Relaxed structures from a DFT study of a regular O atom (as a self-trapping site) near the interface of amorphous Al2O3 on amorphous InGa3Zn2O8

They can include metastable forms and reference structures, such as a clean host or a free molecule. Learned potentials proposed many of the starting structures, and made any amorphous part.

A periodic cell (Al104Ga60In20O316Zn40, charge +2), relaxed in HSE06:
540
Lattice="11 11 0 -11 11 0 0 0 25.3497" pbc="T T T"
O 5.627 7.033 0.084
Ga -2.665 3.879 0.205
O -3.171 9.347 0.218
O 7.972 9.466 0.162
Ga -2.587 14.911 0.241
O 0.222 9.9 0.275
O 0.316 20.912 0.269
In 2.451 3.844 0.379
In 2.54 14.913 0.407
O -5.411 7.173 0.691
Zn -3.508 11.271 0.696
Zn -7.4 11.664 0.676
Zn 3.565 11.705 0.676
Zn 7.676 11.425 0.763
Ga -1.468 9.066 0.941
Ga -1.357 20.1 0.916
O 3.643 5.462 1.017
Ga 3.162 7.268 1.04
Ga -5.564 15.973 0.95
Ga 5.54 16.247 0.978
Ga 3.454 18.334 0.991
O -2.029 16.485 1.124
O -2.133 5.436 1.154
In -0.131 6.15 1.213
O 1.366 7.668 1.171
O -5.231 14.097 1.184
O 5.781 14.223 1.225
O 3.681 16.464 1.153
In -0.002 17.185 1.248
O 1.522 18.716 1.187
O -2.048 2.803 1.595
O -2.001 13.843 1.617
O 0.347 1 1.737
Zn -0.105 2.87 1.674
O -7.71 10.116 1.748
O 3.237 10.13 1.738
O -8.012 13.307 1.667
O 2.926 13.312 1.682
Zn -0.042 13.85 1.679
O 0.318 11.938 1.761
Zn -9.547 9.678 1.9
Zn 1.36 10.015 1.9
O -2.063 10.538 2.14
O 9.008 10.548 2.14
O -4.758 11.327 2.197
O 6.314 11.373 2.17
O 0.711 4.478 2.325
O -1.191 7.777 2.33
O -1.144 18.811 2.324
O 0.73 15.472 2.351
Ga 6.031 13.103 2.623
O 3.927 7.768 2.659
O 7.118 8.02 2.747
Ga -4.971 13.057 2.651
O -5.1 16.553 2.671
Zn -2.72 17.44 2.7
O -5.019 5.535 2.812
Zn -2.754 6.395 2.793
O -7.077 7.823 2.765
O -3.781 8.005 3.115
Ga -0.802 11.39 3.188
Ga 10.308 11.385 3.151
Zn -2.336 3.66 3.271
Zn -2.3 14.682 3.291
Ga -5.41 7.303 3.371
Ga 5.577 7.313 3.357
Ga 3.829 9.887 3.436
In 7.29 9.981 3.411
Ga -7.159 9.879 3.467
In -3.738 10.003 3.491
Ga -8.184 13.025 3.452
Ga 2.817 13.035 3.475
O 0.326 9.861 3.613
O 0.379 20.837 3.591
O 0.909 6.734 3.888
Ga -0.325 8.088 3.942
O 7.266 13.449 3.942
O -3.723 13.462 3.924
O 4.64 13.542 3.86
O -6.358 13.555 3.856
Zn -6.223 15.6 3.921
Zn 4.76 15.585 3.921
O 0.933 17.732 3.871
Ga -0.296 19.085 3.962
Ga 1.234 4.82 4.066
O -8.145 11.364 4.132
O 2.856 11.356 4.13
Ga 1.252 15.822 4.083
O -1.01 1.819 4.3
O -2.322 5.221 4.306
Zn 2.754 7.139 4.27
O 5.423 9.642 4.302
O -1.027 12.891 4.285
O -2.407 16.289 4.262
Zn 2.783 18.143 4.303
O -5.598 9.748 4.41
O 1.755 2.972 4.561
O 3.083 5.239 4.61
O 1.747 13.961 4.591
O 3.084 16.218 4.666
O 8.587 10.642 4.922
O -2.36 10.709 4.919
O -8.063 8.924 5.022
O 2.975 8.903 4.964
Zn 1.595 10.318 5.118
Zn -9.406 10.353 5.134
O -5.894 7.219 5.181
O 5.189 7.181 5.157
Ga -2.727 12.544 5.222
Ga 8.274 12.491 5.203
O -1.005 8.039 5.621
Ga -5.559 13.461 5.576
Ga 5.459 13.451 5.574
O -5.122 15.267 5.599
O 5.883 15.257 5.629
O -1.014 19.014 5.615
O 0.488 4.697 5.803
O 0.493 15.712 5.814
Zn -0.353 2.918 5.893
Zn -0.333 13.93 5.899
Ga 4.62 8.82 5.954
Ga -6.42 8.851 5.991
O -4.394 12.149 6.086
O 6.606 12.123 6.085
In -3.214 4.967 6.21
In -3.224 16.003 6.195
Zn 4.759 5.844 6.447
Zn 4.786 16.852 6.44
O -2.29 2.835 6.496
In 2.385 3.854 6.523
O -2.292 13.884 6.503
In 2.413 14.874 6.53
Zn -0.281 6.349 6.567
Zn -0.273 17.351 6.595
In -1.905 9.59 6.697
In 9.093 9.569 6.698
O 0.589 10.306 6.704
O 4.022 13.449 6.739
O -6.983 13.456 6.743
O 0.551 21.3 6.698
O 4.524 10.421 6.941
O -6.491 10.45 6.997
O -3.921 9.192 7.224
O 7.066 9.156 7.201
Ga -4.721 10.827 7.382
Ga 6.288 10.805 7.385
O 0.925 2.471 7.452
O -1.828 5.712 7.457
O 1.28 7.091 7.469
O 0.939 13.494 7.457
O -1.842 16.733 7.459
O 1.303 18.082 7.482
O 3.533 5.103 7.712
O -4.706 6.01 7.669
O 4.216 8.026 7.745
O 3.589 16.098 7.743
O -4.718 16.973 7.666
O -6.799 8.058 7.8
Ga 0.831 8.777 7.808
Zn -9.535 11.594 7.803
Zn 1.483 11.625 7.772
Ga 0.837 19.77 7.798
O 8.829 11.248 8.083
O -2.136 11.283 8.062
Ga 4.426 12.933 8.448
O -0.912 8.905 8.501
Ga -6.576 12.936 8.451
In -2.96 13.222 8.501
In 8.03 13.214 8.492
O -0.911 19.858 8.476
Ga 3.85 9.777 8.626
Zn 2.826 6.699 8.686
Ga -7.155 9.799 8.681
O -4.886 12.19 8.685
O 6.109 12.174 8.681
Zn 2.857 17.708 8.704
In -4.837 7.831 8.785
In 6.166 7.814 8.77
O 2.045 9.501 8.931
O -8.984 9.56 8.913
O 3.146 11.725 8.866
O -7.863 11.757 8.906
Ga -5.509 15.83 9.009
Ga 5.457 15.839 8.974
O -3.877 3.992 9.083
O -3.855 14.991 9.142
Ga 0.36 2.75 9.232
Zn -2.222 5.135 9.235
Ga 0.375 13.747 9.243
Zn -2.2 16.125 9.237
O -1.364 3.218 9.527
O -1.347 14.216 9.529
O -5.523 9.721 9.618
O 5.477 9.713 9.574
O -6.52 14.322 9.646
O 0.247 0.879 9.701
O 0.27 11.87 9.69
O 4.484 14.306 9.654
O 1.605 3.963 9.841
Ga -1.392 10.926 9.764
Ga 9.588 10.938 9.783
O 1.614 14.97 9.845
Ga -1.518 7.931 9.941
Ga -1.52 18.92 9.927
O -6.138 6.303 9.98
O 4.865 6.303 9.97
O -3.232 7.325 9.978
O -3.236 18.319 9.974
O -0.941 6.252 10.35
Zn -9.075 11.079 10.397
Zn 1.944 11.053 10.371
O -0.94 17.247 10.36
O -2.775 12.001 10.547
O 2.105 6.926 10.626
Zn 6.281 11.246 10.553
Zn -4.705 11.252 10.566
O 8.211 12.01 10.561
O 2.103 17.936 10.632
Ga 3.076 3.364 10.835
Ga 3.084 14.365 10.839
O -1.205 9.488 11.006
O -1.211 20.482 10.991
In 0.73 5.429 11.167
In 0.737 16.427 11.171
O -8.021 9.813 11.35
O 2.991 9.808 11.357
O -8.556 12.777 11.548
O 2.445 12.771 11.529
In -1.864 2.59 11.67
In -1.866 13.578 11.672
Zn -3.151 17.304 11.75
Zn -3.158 6.317 11.756
Ga 4.451 6.362 11.773
Ga 4.449 17.371 11.782
Ga 2.206 8.286 11.903
Ga 2.207 19.289 11.915
O -0.029 3.554 11.985
O 3.572 4.668 12.05
O -0.022 14.536 11.985
O -5.667 12.024 12.076
O 5.335 12.021 12.068
O 3.565 15.676 12.053
O -2.781 4.459 12.162
O -2.772 15.451 12.167
O -4.915 6.912 12.43
O 6.088 6.899 12.423
Zn 3.695 11.157 12.544
Zn -7.299 11.143 12.555
O -0.681 1.113 12.845
O -0.689 12.1 12.844
Ga 1.092 12.566 12.829
Ga -1.136 20.096 12.844
Ga 1.103 1.563 12.854
Ga -1.133 9.104 12.861
O 3.504 7.46 12.976
O -2.491 7.85 12.971
O 0.645 8.327 13.004
O 3.5 18.468 12.993
O -2.49 18.84 12.959
O 0.637 19.321 13.003
O 0.629 5.651 13.284
O 0.619 16.64 13.283
Ga -4.802 12.858 13.428
Ga 6.202 12.862 13.414
Ga 6.757 8.237 13.545
O -9.003 11.085 13.545
O 1.991 11.091 13.526
Ga -4.246 8.245 13.559
O -2.958 13.106 13.625
O 8.045 13.112 13.622
Al 0.064 4.061 13.697
O -4.992 14.668 13.693
O 6.008 14.668 13.688
Al 0.062 15.049 13.7
Al -3.163 4.089 13.847
Zn 4.133 4.139 13.786
O -4.428 10.037 13.799
O 6.582 10.028 13.788
Al -3.162 15.08 13.849
Zn 4.137 15.149 13.784
O 1.304 2.878 14.089
O 1.304 13.864 14.084
Al 0.722 7.056 14.284
Al 0.717 18.047 14.28
O -1.257 10.026 14.449
O 9.727 10.029 14.422
O -1.437 4.034 14.613
Ga -1.537 11.942 14.594
Ga 9.467 11.954 14.589
O -1.439 15.024 14.617
O -3.478 5.602 14.812
Al -7.244 7.496 14.842
Al 3.762 7.489 14.809
O -3.475 16.596 14.813
O 4.235 5.707 15.032
O 4.233 16.708 15.036
O -5.202 7.617 15.109
O 5.797 7.609 15.098
O -7.61 9.3 15.103
O 3.399 9.293 15.08
Al 2.039 10.475 15.146
O -5.468 12.36 15.133
O 5.544 12.36 15.121
Al -8.964 10.482 15.177
O 2.119 6.787 15.267
O -0.642 7.282 15.34
Al -4.503 10.844 15.334
Al 6.511 10.845 15.317
O 2.107 17.772 15.268
O -0.649 18.28 15.332
O 3.327 3.436 15.519
O 3.328 14.428 15.509
Al -5.095 5.798 15.64
Al -5.094 16.783 15.636
Al -2.203 6.499 15.748
Al -2.204 17.489 15.755
O -0.428 1.911 15.903
Al 1.487 2.529 15.862
Al 2.591 5.136 15.904
O -2.909 11.376 15.916
O 8.101 11.376 15.914
O -0.426 12.898 15.898
Al 1.483 13.507 15.854
Al 2.586 16.12 15.897
Al -1.022 19.998 15.915
Al -1.006 8.993 15.955
O 0.731 9.643 16.039
O 0.901 4.292 16.146
O -2.693 8.223 16.097
O -8.676 11.974 16.059
O 2.33 11.953 16.051
O 0.891 15.271 16.141
O -2.697 19.218 16.095
O 0.694 20.665 16.053
Al -6.174 13.697 16.184
Al 4.837 13.704 16.167
Al -1.109 3.578 16.406
Al -1.108 14.562 16.407
O -5.226 9.807 16.536
O 5.783 9.812 16.519
O -5.133 15.121 16.495
O 5.868 15.13 16.492
Al -4.363 8.221 16.745
Al 6.622 8.211 16.727
Al -6.893 9.361 16.743
Al 4.117 9.361 16.708
O -1.936 5.19 16.946
O -2.829 2.881 16.953
O -6.898 7.649 17.007
O 4.137 7.662 17.035
O -2.822 13.872 16.966
O -1.943 16.177 16.954
O -4.241 6.381 17.183
O -4.243 17.371 17.182
Al -3.606 4.427 17.363
Al -3.611 15.41 17.371
Al -2.93 12.211 17.481
Al 8.072 12.223 17.473
O 2.736 5.33 17.644
O -8.058 10.202 17.639
O 2.714 16.307 17.638
O 2.987 10.194 17.651
O -6.609 12.95 17.681
O 4.404 12.945 17.659
O 1.638 2.541 17.824
Al 1.228 9.611 17.765
O 1.638 13.514 17.816
Al 1.19 20.623 17.787
Al -8.237 12.028 17.928
Al 2.781 12.021 17.915
O -0.709 9.103 18.089
O -0.719 20.118 18.147
O -0.606 3.467 18.228
Al 1.286 4.354 18.241
Al 2.986 6.995 18.185
O -0.593 14.454 18.232
Al 1.254 15.339 18.228
Al 2.95 17.981 18.155
O 1.488 18.956 18.234
O 1.514 7.962 18.265
O -4.366 11.642 18.337
O 6.638 11.629 18.332
O -4.062 8.544 18.472
O 6.922 8.541 18.451
O -1.526 11.804 18.48
O 9.446 11.819 18.508
Al 0.018 1.816 18.564
O 0.23 5.735 18.608
O -10.025 11.211 18.601
O 1.005 11.172 18.613
Al 0.036 12.79 18.564
O 0.211 16.738 18.591
Al -3.647 6.842 18.934
Al -1.436 16.06 18.948
Al -3.655 17.844 18.918
Al -1.43 5.064 18.952
Al -0.142 7.436 18.962
Al -0.16 18.44 18.952
O -3.399 4.791 19.085
O -1.901 6.871 19.09
O -3.412 15.774 19.099
O -1.918 17.864 19.082
Al -5.781 12.56 19.225
Al 5.236 12.573 19.202
Al 6.48 10.079 19.334
Al -1.427 10.234 19.33
Al -4.522 10.079 19.383
Al 9.543 10.249 19.362
O -6.181 9.369 19.642
O -7.508 11.921 19.681
O 3.51 11.939 19.667
O 3.576 6.83 19.827
O 4.878 9.346 19.76
O 3.565 17.809 19.782
O 1.942 15.248 20.044
O 2.029 4.256 20.056
O -4.936 6.453 20.098
O 6.085 6.464 20.121
O 6.069 13.917 20.118
O 8.027 10.028 20.229
O -2.927 10.082 20.212
O -5.015 13.96 20.18
O 0.574 1.904 20.274
O 0.571 12.853 20.277
Al 1.103 11.107 20.489
Al -9.932 11.157 20.478
Al -4.726 15.731 20.539
Al 6.239 15.708 20.503
Al -6.002 7.839 20.625
O -8.839 9.729 20.578
O -5.157 11.489 20.621
O 5.807 11.477 20.63
O -1.132 4.714 20.681
O 0.282 7.497 20.689
Al 5.029 7.826 20.707
O 2.27 9.719 20.666
Al -7.167 10.437 20.665
Al 3.922 10.521 20.692
O -1.14 15.703 20.675
O 0.269 18.494 20.675
Al 3.032 5.512 20.843
O -0.442 10.272 20.761
Al 3.027 16.475 20.779
O -0.492 21.363 20.795
Al 1.425 3.059 21.22
Al 1.393 14.031 21.218
O 4.451 15.569 21.359
Al 0.123 5.824 21.529
Al -4.347 12.839 21.477
Al 6.681 12.835 21.457
Al 0.156 16.807 21.494
Al 1.808 19.137 21.517
O 4.492 4.751 21.573
Al 1.822 8.116 21.56
O -4.673 8.615 21.602
O 6.353 8.493 21.809
O 1.873 6.242 21.943
O -7.331 8.23 21.869
Al -3.297 9.57 21.866
Al 7.69 9.571 21.902
O 1.901 17.239 21.901
O -3.747 4.865 22.028
O 3.727 8.059 22.001
O -2.676 13.361 21.984
O 8.342 13.37 21.952
Al -2.054 4.226 22.131
Al -2.013 15.204 22.147
O -3.718 15.92 22.082
O 2.757 13.423 22.248
O -9.882 11.392 22.278
O 1.089 11.354 22.288
O -8.206 13.468 22.259
O 0.517 3.984 22.381
O 0.485 14.953 22.385
O -6.994 10.931 22.456
O 4.005 10.911 22.525
Al -0.292 10.141 22.575
Al 4.205 14.366 22.632
Al -0.274 21.204 22.596
O -1.823 9.036 22.7
Al -6.769 14.395 22.685
O -1.799 20.094 22.72
O -1.14 6.009 22.783
O -3.801 11.084 22.847
O 7.229 11.136 22.837
O 5.674 13.374 22.833
O -1.07 17.032 22.762
O -5.287 13.45 22.858
Al -8.413 11.831 23.028
O 0.884 19.812 23.034
O 0.894 8.797 23.058
Al 2.545 11.809 23.052
Al -4.382 5.756 23.425
O -5.945 6.386 23.388
Al -2.495 12.328 23.448
Al -1.706 7.458 23.532
Al -6.726 7.904 23.461
Al -5.535 10.766 23.48
Al 5.504 11.022 23.521
Al 8.558 12.417 23.452
Al -4.182 16.778 23.539
Al -1.534 18.51 23.493
Al 4.259 8.235 23.61
O -0.991 11.46 23.848
O -1.685 3.731 23.927
O 10.048 11.517 23.883
O -1.685 14.807 23.945
Al 0.072 3.982 24.04
O 5.244 6.684 24.047
O -3.372 7.09 24.02
O -3.217 18.164 23.996
O -5.557 9.125 24.127
Al 0.088 14.97 24.062
O 5.503 9.35 24.218
O -6.851 14.516 24.45
O 4.101 14.521 24.389
O 2.964 19.017 24.635
O 2.934 8.136 24.732
O -8.826 11.597 24.687
O 2.116 11.556 24.706
Al -5.219 13.509 24.743
O -4.342 4.557 24.803
Al 1.044 8.412 24.814
O 7.577 12.948 24.849
Al 5.747 13.671 24.784
Al 1.155 19.395 24.78
Al 6.822 8.372 24.867
O -5.824 11.812 24.877
O 5.135 11.97 24.942
O -3.413 12.889 24.866
O -4.285 15.586 24.865
O 0.937 5.167 24.996
O -0.73 7.708 24.989
Al -4.37 8.176 25.041
O 0.981 16.135 25.015
O -0.614 18.711 24.994
O 0.576 2.623 25.072
O 0.501 13.581 25.075
Al 0.464 0.77 25.219
Al 0.386 11.755 25.181
